Simulation summary

| Crystal | Space group | System | Theory | Remark | Result |
|---|---|---|---|---|---|
| monoclinic C16H6F4N2O2 | P21/c | under 4 GPa | r2SCAN+D3(BJ) | doubtful | harmonic mean of the directional hole effective masses 3.012 m_e |
| trigonal Nb2VSe4Te2 | P3m1 | - | hybrid DFT (HSE06) | - | magnetic moment per atom 0.32 Bohr magnetons per atom |
| monoclinic Fe2InGa3Se8 | C2 | FM ordering | MS-PBEl | - | largest atomic spin magnetic moment 3.329 μB |
| trigonal Tl2S | P-3m1 | at the lattice parameters of Tl2Se | PET-OMAD-S (machine-learned potential) | - | Poisson's ratio (Voigt–Reuss–Hill average) 0.247; longitudinal sound velocity vl (polycrystalline) 1.787 km/s; polycrystalline transverse sound velocity 1.036 km/s; elastic Debye temperature θD 108.9 K |
| orthorhombic CuC2N3 | Cmcm | [001]–[100] shear strain: +1.2% | HSE06+BSE | - | median ħω of optical transitions 5.225 eV |
| hexagonal Hf2InN | P63/mmc | - | DFT-PBEsol | - | electronic density of states near the Fermi level (within about 0.2 eV) 0.355 states/eV per atom |
| cubic NaCdF3 | Pm-3m | - | hybrid DFT (HSE06) | - | effective mass of electrons 0.50 m_e |
| Mo3V2 | P4/mmm | - | SevenNet-l3i5 (machine-learned potential) | without LO-TO splitting | maximum zone-center phonon frequency (no LO-TO splitting) 237 cm^-1 |
| rhombohedral CuGaSi2O6 | R3 | under 5 GPa | DFT (r2SCAN) | - | effective mass of electrons 0.38 m_e |
| trigonal In6TeSe2S3 | P3m1 | - | MACE-MPA-0+D3(BJ) (machine-learned potential) | - | compression modulus 26 GPa |
| MgLi2SiS4 | I-42m | - | DFT (LDA) | - | computed band-gap energy 3.07 eV |
| monoclinic CrTe2 | C2/m | ↑↑↓ | DFT-PBEsol | doubtful | ΔE relative to the FM-initialised state 43.59 meV per Cr atom |